Crystal, Space group, Method, Remark, Result
InVO4, I41/a, PBE+U, doubtful, hole mass (harmonic mean over directions) 1.868 m_e
FeAl3B6O15, R3, PBE+U, -, volume 10.5 Å³/atom